## TaC (Fm-3m), P trapped at a vacancy of Ta, nearest neighbors of P: 3 C
r2SCAN results
shortest P-C interatomic distance: 1.85 Å
P–vacancy distance (vacancy on the nearest ideal Ta site): 0.44 Å